DFT results

Formula & Space group & System & Method & Remark & Result \\
\hline
hexagonal ZnAu$_3$ & P$\bar{6}$m2, hexagonal & (11$\bar{2}$0) surface plane, slab thickness = 8.7 Å & DFT-HSE06 & doubtful & density of electronic states g(E) within roughly 0.2 eV on either side of the Fermi level 0.186 states/eV per atom \\
tetragonal InZnAu$_2$Ba & I$\bar{4}$m2, tetragonal & (100) surface plane, slab thickness = 6.7 Å & vdW-DF-cx & - & density of electronic states g(E) within roughly 0.2 eV on either side of the Fermi level 0.437 states/eV per atom \\
LaIrAl2 & Cmcm & - & optB88-vdW & - & density of electronic states g(E) within roughly 0.2 eV on either side of the Fermi level 0.703 states/eV per atom \\
monoclinic Mo$_2$Ge$_3$ & C2/m, monoclinic & - & BEEF-vdW & - & density of electronic states g(E) within roughly 0.2 eV on either side of the Fermi level 0.557 states/eV per atom \\
face-centered cubic platinum & - & (001) surface plane, slab thickness = 9.8 Å & DFT-HSE06 & - & density of electronic states g(E) within roughly 0.2 eV on either side of the Fermi level 1.093 states/eV per atom \\
Ti2Ru3Ni2Al3 & C2/m & - & DFT-PBEsol & - & density of electronic states g(E) within roughly 0.2 eV on either side of the Fermi level 0.555 states/eV per atom; arithmetic mean of the Voigt and Reuss shear moduli 79.13 GPa; Young's modulus (Voigt–Reuss–Hill average) 210.4 GPa; polycrystalline Poisson's ratio ν (Hill average) 0.329; polycrystalline longitudinal elastic wave velocity v$_l$ 6.399 km s⁻¹; polycrystalline transverse sound velocity 3.229 km s⁻¹ \\
monoclinic VHf$_2$S$_4$Te$_2$ & C2/m, monoclinic & two-dimensional (2D) nanosheet, 1 monolayer & r2SCAN+D3(BJ) & doubtful & density of electronic states g(E) within roughly 0.2 eV on either side of the Fermi level 0.270 states/eV per atom \\
tetragonal CuPdSc$_2$ & P4/mmm, tetragonal & (110) surface plane, slab thickness = 4.6 Å & DFT-HSE06 & - & density of electronic states g(E) within roughly 0.2 eV on either side of the Fermi level 0.640 states/eV per atom \\
trigonal TaZrHfS$_6$ & P312, trigonal & two-dimensional (2D) nanosheet, thickness of 2 layers & r2SCAN+SOC & - & density of electronic states g(E) within roughly 0.2 eV on either side of the Fermi level 0.405 states/eV per atom \\
tetragonal GaNi$_4$Pt$_4$ & I4/mmm, tetragonal & (110) surface plane, slab thickness = 11.1 Å & DFT-HSE06 & doubtful: the cells may be in different spin or electronic states, so their differences needn't come from the stated change & density of electronic states g(E) within roughly 0.2 eV on either side of the Fermi level 0.335 states/eV per atom; spin polarization P close to the Fermi level -22.26 %; maximum site-projected spin moment 1.262 μ_B \\
cubic Sn$_6$GaBa$_2$ & Fm$\bar{3}$m, cubic & (110) surface plane, slab thickness = 10.8 Å & DFT-PBEsol & - & density of electronic states g(E) within roughly 0.2 eV on either side of the Fermi level 0.604 states/eV per atom \\
hexagonal NiCo & P$\bar{6}$m2, hexagonal & (11$\bar{2}$0) surface plane, slab thickness = 3.7 Å & DFT-PBEsol & - & density of electronic states g(E) within roughly 0.2 eV on either side of the Fermi level 1.666 states/eV per atom; spin polarization P close to the Fermi level -79.53 %; maximum site-projected spin moment 1.988 μ_B \\
GaBi2 & I4/mmm & (110) surface, 13.2 Å film & DFT (LDA) & - & density of electronic states g(E) within roughly 0.2 eV on either side of the Fermi level 0.437 states/eV per atom \\
tetragonal ScY$_4$La$_4$ & I4/mmm, tetragonal & (101) surface plane, slab thickness = 9.1 Å & DFT-HSE06 & - & density of electronic states g(E) within roughly 0.2 eV on either side of the Fermi level 1.413 states/eV per atom \\
monoclinic Zn$_6$Au$_2$Pd & C2/m, monoclinic & (100) surface plane, slab thickness = 8.3 Å & DFT (LDA) & doubtful & density of electronic states g(E) within roughly 0.2 eV on either side of the Fermi level 0.366 states/eV per atom \\
rhombohedral SnCu$_2$Sr & R$\bar{3}$m, rhombohedral & (11$\bar{2}$0) surface plane, slab thickness = 8.9 Å & DFT-PBEsol & - & density of electronic states g(E) within roughly 0.2 eV on either side of the Fermi level 0.369 states/eV per atom \\